Calculated properties

| Formula | Symmetry | Functional | Static dielectric constant |
|---|---|---|---|
| MgZn7O8 | Cm | r2SCAN | 8.5 |
| BaMg3GeN4 | Cm | r2SCANh | 15.2 |
| xenotime-type LuAsO4 | - | HSE06 | 9.4 |
| trigonal Cs2TeO3 | P321 | HSE06 | 10.6 |
| SrAl2SiO3N2 | P212121 | r2SCANh | 10.4 |
| rhombohedral AgGaGeO4 | R3c | r2SCAN | 4.9 |
| monoclinic Zn3Ta2O8 | C2/c | HSE06 | 13.3 |
| rhombohedral K2TlGdI6 | R3 | r2SCAN+rVV10, with HSE06's ε∞ | 6.9 |